Simulation summary

Task: estimate the DFT-PBE result for ordered Ta0.75Nb0.25C [P3m1] (constrained to the Ta3NbN4 lattice).
Answer: density of states within about 0.2 eV of the Fermi energy 0.706 states/eV per atom

Q: What does DFT (LDA) give for Sn2CuAgNi4 [R-3m] (+1.6% (0001) biaxial strain, out-of-plane dimension fixed)?
A: The density of states within about 0.2 eV of the Fermi energy is 0.601 states/eV per atom.

Q: What does DFT-PBEsol give for Zn2Sn2S3Se [Pm] (remark: doubtful)?
A: The density of states within about 0.2 eV of the Fermi energy is 0.092 states/eV per atom.

Q: What does DFT-PBE give for NiPtSi2 [Pmn21] (ε_biax = -1.6% in the (100) plane)?
A: The density of states within about 0.2 eV of the Fermi energy is 0.274 states/eV per atom, the strain energy is 4.195 meV per atom and the avg. in-plane stress (+ = tension) is -3.117 GPa.